DFT results

HSE06 run on monoclinic hafnia, vacancy–C complex (VO–CO), lowest-energy state along the hop path (remark: not checked against measurements) finished: lowest principal value of the elastic dipole (positive if it expands the crystal) (charge 0) = 3.0 eV, middle principal value of the elastic dipole (positive if it expands the crystal) (charge 0) = 4.5 eV, highest principal value of the elastic dipole (positive if it expands the crystal) (charge 0) = 8.2 eV
ωB97M-V without VV10//ωB97X-D3(BJ) run on gaseous BH3(py), name: trihydrido(pyridine)boron finished: dipole moment = 6.69 D
PBE0-D3(BJ)/SMD//B3LYP-D4 with 12 explicit outer waters run on acid dissociation C6H8NO6⁻ ⇌ C6H7NO6²⁻ + H⁺ in aqueous solution, ligand, in any protonation state: nitrilotriacetate (remark: the method's mean absolute error on like measurements is 1.6 log units) finished: pKa at 25 °C = 3.0
HSE06 run on monoclinic Hf0.5Zr0.5O2 of space group P21/c doped with Al (3.12% of cation sites) and Sc (3.12% of cation sites), compensated by vacancies on 1.56% of O sites, unstressed, disorder represented by a single Hf15Zr15AlScO63 quasirandom cell (remark: not checked against measurements) finished: shortest edge of the pseudocubic cell = 5.138 Å, middle edge of the pseudocubic cell = 5.173 Å, longest edge of the pseudocubic cell = 5.291 Å